First-principles data

formula, symmetry, system, method, remark, defect formation energy [eV]
In2Ga3P3As2, Cm, "neutral antisite In on the Ga sublattice (next to 1 As and 3 P), relative to the pure elements, supercell of 30 atoms", MACE-MPA-0 (machine-learned potential), -, 0.33
ZrSiC2, R3m, "neutral native Si interstitial, relative to the pure elements, supercell of 64 atoms", PBEsol, -, 0.68
Li2Se, Immm, "neutral Cu in an interstitial position, Li-rich chemical potentials, 24 atoms per supercell, biaxial ε_∥ = +0.5% in (110)", LDA, doubtful: it includes the strain energy of another functional's geometry, 2.40
ZrNb3C2N2, P3m1, "neutral H in an interstitial position, relative to the pure elements, supercell of 32 atoms", AM05, doubtful: it includes the strain energy of another functional's geometry, 0.79
WMoSe2Te2, P3m1, "neutral Cu in an interstitial position, relative to the pure elements, supercell of 24 atoms", PBE+D3(BJ), -, 1.67
Si3C2Ge, P21, "neutral Ge-site vacancy, relative to the pure elements, supercell of 24 atoms", PET-OMat-S (machine-learned potential), -, 1.14
TaWCo3Cu, R3m, "neutral Ta-site vacancy, relative to the pure elements, supercell of 24 atoms", PET-OMat-S (machine-learned potential), -, 3.06
CdInGaO4, Imma, "neutral In-site vacancy, relative to the pure elements, supercell of 28 atoms", PET-OMat-S (machine-learned potential), -, 8.03
Nb2W2SSe7, P3m1, "neutral Se-site vacancy (site 4 of 7), relative to the pure elements, supercell of 48 atoms", r2SCAN, doubtful: it includes the strain energy of another functional's geometry, 2.08
rock-salt AgCl, Fm-3m, "neutral Li in an interstitial position, 32-atom simulation cell, Ag-rich chemical potentials", PET-OMat-S (machine-learned potential), -, -1.07
Pb2Sn4S3Se3, Pm, "neutral Sn vacancy (site 4 of 4), 24-atom cell, from the pure elements", MACE-MPA-0 (machine-learned potential), -, 0.65
Ba2ZrSnO6, Fm-3m, "neutral Sn-on-Zr antisite, 40-atom cell, from the pure elements", PBEsol, doubtful: it includes the strain energy of another functional's geometry, 5.56
D019 Ti3Ga, -, "neutral Ga-site vacancy, 24-atom simulation cell, Ti-rich chemical potentials", LDA, doubtful: it includes the strain energy of another functional's geometry, 3.07
rock-salt SnSe, Fm-3m, "neutral Sn-site vacancy, 32-atom simulation cell, Se-rich chemical potentials", vdW-DF-cx, doubtful: it includes the strain energy of another functional's geometry, -0.08
tellurantimony (Sb2Te3), -, "neutral native Sb interstitial, 35-atom simulation cell, Sb-rich chemical potentials", LDA, doubtful: it includes the strain energy of another functional's geometry, 1.66
Ta5NbN6, Cm, "neutral Ta-site vacancy (site 4 of 4), relative to the pure elements, supercell of 24 atoms", r2SCAN, -, 4.40
Nb2CN, Pmm2, "neutral antisite C on the N sublattice, relative to the pure elements, supercell of 32 atoms", PET-MAD-S 1.6 (machine-learned potential), -, 2.22
NbWAl6, P4/mmm, "neutral Nb-site vacancy, relative to the pure elements, supercell of 32 atoms", SevenNet-0 (machine-learned potential), -, 1.81
NiFe, R-3m, "neutral Ni vacancy, 32-atom cell, Ni-rich", PBE, -, 1.90
InGa3AlSb5, Cm, "neutral Al-on-Ga antisite (site 2 of 3), 30-atom cell, from the pure elements", PET-OMat-S (machine-learned potential), -, -0.01
Ge3SSeTe, Cm, "neutral antisite Se on the Te sublattice, relative to the pure elements, supercell of 24 atoms", PBE, doubtful: it includes the strain energy of another functional's geometry, -0.58
WMo3Se5Te3, P3m1, "neutral antisite Se on the Te sublattice (site 1 of 3), relative to the pure elements, supercell of 36 atoms", rev-vdW-DF2, -, -0.84
CoPd3, Pm-3m, "neutral Pd-on-Co antisite, 32-atom cell, Co-rich", MACE-MPA-0 (machine-learned potential), -, -0.40
zinc-blende AlP, -, "neutral antisite Al on the P sublattice, 54-atom simulation cell, P-rich chemical potentials", r2SCAN, doubtful: it includes the strain energy of another functional's geometry, 6.09
HfTiSi4, Amm2, "neutral Ti-site vacancy, relative to the pure elements, supercell of 30 atoms", PBEsol, -, 2.84
YAlO3, Imma, "neutral antisite Al on the Y sublattice, relative to the pure elements, supercell of 40 atoms", SevenNet-l3i5 (machine-learned potential), -, 3.54
YScTa2O8, P2, "neutral Y interstitial, 24-atom cell, from the pure elements", PBEsol, doubtful, 2.72
Li2TaNbO6, R3, "neutral Li-site vacancy (site 1 of 2), relative to the pure elements, supercell of 40 atoms", r2SCAN, -, 5.56
Ru3Rh, P-6m2, "neutral Rh-site vacancy, 36-atom simulation cell, Ru-rich chemical potentials", PBE, -, 2.33
Sn2GeSiO8, Cmm2, "neutral Sn-site vacancy (site 1 of 2), relative to the pure elements, supercell of 24 atoms", PBEsol, -, 10.64
wurtzite SnC, P63mc, "neutral C vacancy, 36-atom cell, Sn-rich", PET-OMat-S (machine-learned potential), -, 1.95
InGaSe2, -, "neutral antisite In on the Ga sublattice in a sheet, relative to the pure elements, supercell of 48 atoms", LDA, doubtful: it includes the strain energy of another functional's geometry, 0.05